When the reaction Mo(CO)6 → Mo(CO)5* + CO* at a full inhibitor layer of benzotriazole (bound by benzotriazole → C6H4N3* + ½ H2; 5.0 per nm²), less one molecule per cell, on pristine TiN(100) (1.78 nm² surface unit cell, gas-phase pressure of 10 Pa) is calculated with transition-state theory on optB88-vdW//r²SCAN+rVV10 (remark: not checked against measurements; a higher saddle may lie on the way; a structure isn't fully relaxed; with estimated vibrations), the log10 of the reverse rate constant in s⁻¹ at 250 °C is -1.9.

We ran transition-state theory on ωB97M-V//r²SCAN+rVV10 on the reaction Hf(NEtMe)4 → HfC12H32N4(H)* (in which the surface's O-H bond parts, with what it took from the surface in brackets; Hf(NEtMe)4 = tetrakis(ethylmethylamido)hafnium) at a full inhibitor layer of trimethoxy(propyl)silane (bound by Si(nPr)(OMe)3 + H* → SiC5H13O2* + CH4O; 2.5 per nm²), less one molecule per cell, on a-HfO2 (6.7 OH/nm²) (1.19 nm² surface unit cell, gas-phase pressure of 10 Pa) (remark: not checked against measurements; one patch of a glass that a learned potential made; with estimated vibrations) and found that its log10 of the reverse rate constant in s⁻¹ at 250 °C is 11.1.